[rev-vdW-DF2] the reaction cyclo[CH(SiCl3)CHCHCHCH]* → (Cp)* + SiCl3* on Si-terminated tetragonal MoSi2(112) (remark: not checked against measurements; the surface itself rearranges): ΔE_r (each adsorbed species calculated separately) = -0.08 eV
[HSE06-D3(BJ)//r2SCAN+rVV10 with a CCSD(T) cluster correction] amorphous Si3N4 slab bearing 4.3 NH2 and 4.3 NH per square nanometer of surface, etch step (*N)2SiF2 + HF(g) + H2O(g) → (*N)SiF3 + *NH + H2O(g) (HF breaking the Si-N back bond, with H2O as the proton's relay; once the site has reacted with 1 HF), at the Si atom initially bonded to two F (1.59, 1.61 Å) and two N (1.73, 1.75 Å), 1.73 Å bond cleaved, 1.16 nm² surface cell (remark: not checked against measurements; one patch of a glass that a learned potential made; one site of one small amorphous model; the surface is metastable, as it has a lower form): ΔE_ads of the co-adsorbed reactant pair (negative if favorable) = -0.96 eV
[HISS] hafnon (HfSiO4), Al substitutional on Si, total magnetic moment 1 μB for q = 0 and 0 μB for q = -1 (remark: the same atoms are lower as another defect): mass-weighted displacement ΔQ between charge states 0 and -1 = 3.18 amu^½ Å, ΔR_max between charge states 0 and -1 = 0.19 Å
[rev-vdW-DF2//r2SCAN+rVV10] a-HfO2 with a surface OH coverage of 6.7 per nm², reaction O-H* + Hf(MeCp)2Me(OMe) → O-Hf(MeCp)2(OMe)* + CH4 (Hf(MeCp)2Me(OMe) = methoxo(methyl)bis(methylcyclopentadienyl)hafnium) at a full inhibitor layer of aniline (bound by aniline + OH* → C6H6N* + H2O; 4.2 per nm²), less one molecule per cell,, 1.19 nm² periodic slab model (remark: not checked against measurements; a surface atom is drawn up, over an unknown barrier; an unconfirmed saddle; one patch of a glass that a learned potential made): ΔE_TS (vs. separated reactants) = 1.64 eV, surface reaction barrier starting from the adsorbed state = 2.37 eV, transition-state energy difference between the inhibited and uninhibited surfaces (inhibited − uninhibited, each at its best site) = 2.05 eV
[r2SCAN+rVV10] slab of Si(001) with an otherwise unterminated 2×1 surface, band of the Ge-Cl stretch of Cl bonded to Ge (one mode per cell) at the reacting site before the step Cl* + H* → HCl(g) (at the two atoms of one dimer (Ge-Cl and Ge-H)), slab model with a cell area of 2.4 nm²: mean length of the bonds involved in the stretch = 2.186 Å, Cartesian harmonic force constant k coupling the two atoms along their bond = 11.5 eV/Å²
[r2SCAN] a regular O atom near the interface of amorphous Al2O3 on β-Ga2O3(-201), 2.6 Å into the amorphous Al2O3 from interface 2, total charge +1, reaction: O-H → H on another O, sought towards the channel's middle (remark: one path at one site in one model; the products have a lower arrangement; not checked against measurements): energy of the transition state relative to the final state = 0.71 eV, energy difference between final and initial states, E_f − E_i = -0.49 eV
[ωB97X-D3(BJ)] transition state of the gas-phase reaction Mo(CO)5 + Si(NH2)4 → MoH(NHSi(NH2)3)(CO)5, singlet path; second reactant: a molecular model of an amino group; surface modeled: silicon nitride: magnitude of ν_imag = 1019 cm-1, d(C–H) of the additional bond between the reactants = 1.75 Å, Mayer bond order (MBO) of the additional C–H bond linking the reactants = 0.18, Hirshfeld charge of the first reactant fragment = 0.19 e
[ωB97M-V//ωB97X-D3(BJ)] reaction ZrCl(NH2)⁺(g) → Zr(NH2)⁺(g) + Cl(g) (remark: not checked against measurements): 0 K dissociation energy = 4.70 eV
[r2SCAN] TiN (space group Fm-3m), I bound to the N vacancy, 6 Ti and 12 N around the iodine atom: q_Bader(I) = -0.56 e, I Bader volume = 19.6 Å^3
[rev-vdW-DF2] CHCHCHCHC/RhAl(110) with mixed Al/Rh termination: sum of net atomic Bader charges over the adsorbate = -1.25 e, ΔΦ (after minus before adsorption) at one adsorbate per 1.01 nm² = -0.64 eV, ω_max of the adsorbate (harmonic) = 3084 cm-1
[PBE0-D3(BJ)//ωB97X-D3(BJ)] gaseous AsOCl, name: chlorooxoarsenic (remark: not checked against measurements): vertical ionization potential = 10.86 eV, AIE = 10.60 eV, vertical electron affinity EA_v = 1.49 eV, adiabatic EA = 1.78 eV, vertical detachment energy of the anion = 2.00 eV
[ωB97M-V//ωB97X-D3(BJ)] gaseous MoH2⁻, sextet, anion of: molybdenum dihydride (remark: the quartet is spin-contaminated, so the true gap may differ much): electronic spin-state splitting E_quartet − E_sextet = 0.55 eV